{"formula": "PtAu2O5", "sg": "#14", "xc": "r2SCAN", "total magnetic moment per atom [Bohr magnetons per atom]": 0.00}
{"formula": "Fe3Ni", "sg": "P4/mmm", "case": "(211) surface", "xc": "r2SCAN", "WF [eV]": 4.33}
{"formula": "Ca2CrNbN4", "sg": "#10", "xc": "r2SCAN", "enthalpy of formation [eV per atom]": -1.21}
{"formula": "SrAl12O19", "sg": "P63/mmc", "xc": "r2SCAN", "enthalpy of formation [eV per atom]": -3.32}
{"formula": "Ga4Ge3", "sg": "#6", "xc": "r2SCAN", "total magnetic moment per atom [Bohr magnetons per atom]": 0.00}
{"formula": "Ti2AsF", "sg": "#7", "xc": "r²SCAN+rVV10", "remark": "the magnetic order is undecided", "total magnetic moment per atom [Bohr magnetons per atom]": 0.08}
{"formula": "MoNi4P", "sg": "Cmcm", "xc": "r2SCAN", "remark": "the magnetic order is undecided", "maximum local moment m_max [μB]": 0.83, "spontaneous magnetization [T]": 0.24, "absolute spin polarisation at the Fermi level [%]": 46, "energy gain of the FM state over the most stable alternative spin configuration [meV per magnetic atom]": 4}
{"formula": "Ti2TcO6", "sg": "#60", "xc": "r2SCAN", "volumetric mass density [g/cc]": 5.10, "formation energy ΔEcp relative to the most competing phases [meV/atom]": 27, "cohesive energy per atom [eV per atom]": 6.38}
{"formula": "Ba2Sb2Te5", "sg": "#14", "xc": "r2SCAN", "V/N [Å³/atom]": 38.3}
{"formula": "TbMnMo5S8", "sg": "#1", "xc": "r2SCAN", "V/N [Å³/atom]": 18.4}
{"formula": "BiScIrO6", "sg": "P2", "xc": "r²SCAN+rVV10", "calculated band gap Eg [eV]": 0.00}
{"formula": "CuNiCoSnS4", "sg": "#1", "xc": "r²SCAN+rVV10", "V/N [Å³/atom]": 18.8}